- H_i in the interfacial region of Al2O3 on Si(001), 0.8 Å into the Si from interface 1, the upper (001) face of Si against Al2O3, bonded to 1 O at charge +1, bonded to 1 Si at charge -1: HISS (remark: one site in one model; a metastable level in HSE06; its rebonding leaves an atom further out short of a bond; the same calculation in HSE06 missed its lab check) thermodynamic transition level ε(0/-1) relative to the Si valence band maximum 1.14 eV
- interstitial O near the interfaces of the Hf0.5Zr0.5O2/SiO2 stack on Si(001), 1.5 Å into the amorphous SiO2 from interface 2, the first interface of SiO2 with Hf0.5Zr0.5O2, bonded to 1 O + 1 Si at charge 0, bonded to 2 Si at charge -2: r2SCAN (remark: one site in one model; one charge is only metastable; the defect moves or rebonds away from this site; not converged with the cell's size; its depth differs with its charge; the same calculation in HSE06 missed its lab check) thermodynamic transition level ε(-1/-2) relative to the Si valence band maximum -1.49 eV
- H_i in the interfacial region of Si3N4 on Si(111), 0.6 Å inside a-Si3N4 from interface 1, coordinated by 1 N (q = +1) or 1 Si (q = -1): TASK (remark: one site in one model; the same calculation in HSE06 missed its lab check) thermodynamic transition level ε(+1/-1) relative to the Si valence band maximum 0.75 eV
- O_i in the interfacial region of HfO2 on Si(001), lower Si(001)/HfO2 interface 2, 0.9 Å into the Si, charge 0 bonded to 2 Si, charge -2 bonded to 2 Si: TASK (remark: one site in one model; one charge is only metastable; its rebonding leaves an atom further out short of a bond; the defect moves or rebonds away from this site; the same calculation in HSE06 missed its lab check) thermodynamic transition level ε(-1/-2) relative to the Si valence band maximum -0.65 eV
- Si2N2O/Si(001) interface, Si dangling bond (backed by three Si, a centre of the Pb family) with N in place of the Si near the interface, in the silicon, 0.9 Å away from interface 1: HSE06 (remark: one site in one model; the defect moves or rebonds away from this site; this method missed its lab check) thermodynamic transition level ε(+2/0) relative to the Si valence band maximum 0.30 eV
- Ge on Si's site near the interface of HfO2/SiO2 on Si(001), 1.2 Å into the amorphous SiO2 from interface 2, the first interface of SiO2 with HfO2, at a site bonded to 4 O: TASK (remark: one site in one model; one charge is only metastable; includes a wider rearrangement of the stack; the same calculation in HSE06 missed its lab check) thermodynamic transition level ε(0/-1) relative to the Si valence band maximum 1.14 eV, thermodynamic transition level ε(-1/-2) relative to the Si valence band maximum -0.15 eV
- missing oxygen atom with 2 added hydrogen atoms near the Si(001)/Si4O5N2 interface, within non-crystalline Si4O5N2, 4.7 Å from interface no. 1: HSE06 (remark: one site in one model; a metastable level; the passivant doesn't stay bonded at the defect; this method missed its lab check) thermodynamic transition level ε(+2/+1) relative to the Si valence band maximum 0.12 eV
- Si vacancy near the SiO2/Si(001) interface (model 3), Si side of interface 1, 4.9 Å in, site bound to 4 Si: r2SCAN (remark: one site in one model; one charge is only metastable; a nearby site is lower; a lower state of another sort isn't counted; a broken-symmetry spin state; the same calculation in HSE06 missed its lab check) thermodynamic transition level ε(+1/0) relative to the Si valence band maximum -0.01 eV
- interstitial O near the interfaces of the ZrO2/SiO2 stack on Si(001), depth 0.9 Å in a-SiO2 from interface 1, top Si(001) face/SiO2, binds to 2 Si in charge state +1 and to 2 Si in charge state -2: HSE06 (remark: one site in one model; one charge is only metastable; its rebonding leaves an atom further out short of a bond; the defect moves or rebonds away from this site; not converged with the cell's size; its depth differs with its charge; this method missed its lab check) thermodynamic transition level ε(-1/-2) relative to the Si valence band maximum -1.27 eV, CTL (-1/-2) depth below the Si CBM 2.40 eV, ε(-1/-2) − E_VBM, a-SiO2 2.62 eV, thermodynamic transition level (-1/-2), energy below the conduction band minimum of amorphous SiO2 4.85 eV, ε(-1/-2) − E_VBM, a-ZrO2 1.82 eV, thermodynamic transition level (-1/-2), energy below the conduction band minimum of amorphous ZrO2 3.25 eV